DFT results

rev-vdW-DF2 predicts that the surface reaction CHCHCHCHCCH* + O* ⟶ CHCCHCHCCH* + OH* on the W(110) slab (remark: not checked against measurements) has a surface reaction energy ΔE, each adsorbate in its own cell of 0.19 eV.
rev-vdW-DF2 gives CHCHNH* → CHCHN* + H* on the Al-terminated Ni2Al3(10-11) surface (remark: not checked against measurements) a surface reaction energy ΔE, each adsorbate in its own cell of 0.10 eV.
rev-vdW-DF2 gives MoO2Br2* + Si* → MoO2Br* + SiBr* on Mo3Si(110) (Si termination, precovered with 17.7 Si per nm²) (in-plane cell area 1.35 nm²) (remark: this method puts whole depositions too far uphill; the surface itself rearranges; an adsorbed state may be short-lived; the search may have missed a lower arrangement of the layer) a surface reaction energy ΔE, each adsorbate in its own cell of -0.59 eV.
r²SCAN+rVV10 gives the reaction Mg-O-H* + SiMe3(NMe2) → Mg-O-SiMe3* + HNMe2 (next cycle's ligand exchange; following O-H* + MgCp2 → O-Mg(C5H5)* + CpH and then O-Mg(C5H5)* + H2O → O-Mg(OH)* + CpH; the grafted Mg is bonded to two O and one OH of the surface) on low-cristobalite SiO2(101) carrying 4.9 single (Q³) SiOH groups per 100 Å² (in-plane supercell area of 1.63 nm²) (remark: not checked against measurements; other bonds change too; the reference surface relaxed to a lower form; the starting fragment isn't quite the equation's) an overall reaction energy ΔE (isolated reactants → isolated products) of -0.71 eV, an energy change on going from infinitely separated reactants to surface-bound products, before any desorb of -1.69 eV and a gaseous product desorption energy of 0.98 eV.